First-principles data

B2GeTa5 (I4/mcm) by r2SCAN → mean atomic volume 14.2 A^3/atom
BaCa2O6 (P-1) by r2SCAN → bulk modulus B 84 GPa